{"formula": "orthorhombic Cu2AgPS4", "sg": "Pmn2_1", "case": "+1.6% equibiaxial strain in (001)", "xc": "PBEsol", "remark": "doubtful", "average ε_∞": 9.386, "static refractive index n(0) averaged over directions": 3.064}
{"formula": "tetragonal NaCsSe", "sg": "P4_2/mmc", "xc": "PBEsol", "remark": "doubtful", "average ε_∞": 4.033, "static refractive index n(0) averaged over directions": 2.008}
{"formula": "trigonal ZrAuInCl6", "sg": "P3m1", "xc": "PBEsol", "average ε_∞": 3.966, "static refractive index n(0) averaged over directions": 1.992}
{"formula": "Sr4As2ClBr", "sg": "P2/m", "xc": "EV93", "average ε_∞": 5.116, "static refractive index n(0) averaged over directions": 2.262}
{"formula": "orthorhombic Ag2Na4Br3Cl3", "sg": "Amm2", "xc": "r2SCAN", "average ε_∞": 3.245, "static refractive index n(0) averaged over directions": 1.801}
{"formula": "rhombohedral Pb2ScLiO6", "sg": "R3", "xc": "PBEsol", "remark": "doubtful", "average ε_∞": 6.286, "static refractive index n(0) averaged over directions": 2.507}
{"formula": "monoclinic ZnCdMg2SeS3", "sg": "Cm", "xc": "PBEsol", "average ε_∞": 5.304, "static refractive index n(0) averaged over directions": 2.303}
{"formula": "BeZnTe2", "sg": "Pmn21", "case": "-2.4% uniaxial strain along [001]", "xc": "r2SCAN+D3(BJ)-ATM", "average ε_∞": 7.377, "static refractive index n(0) averaged over directions": 2.716}